Q: What does PBE0 give for LaO₈Ta₂Y (I4̄, #82)?
A: The theoretical direct band gap is 7.021 eV.

Task: estimate the DFT (PBEsol) result for ordered Sc₀.₂₅Al₀.₇₅N (R3m, #160) (-0.75% biaxial strain in the (11-20) plane).
Answer: theoretical direct band gap 3.150 eV

Task: estimate the WC result for CaIn₂Te₄ (I422, #97) (-4.5% biaxial strain in the (001) plane).
Answer: theoretical direct band gap 0.800 eV

Q: What does HSE06 hybrid DFT give for Sn2HfSSe5 (P3m1)?
A: The theoretical direct band gap is 1.645 eV and the orientationally averaged effective hole mass (harmonic average) is 0.514 m_0.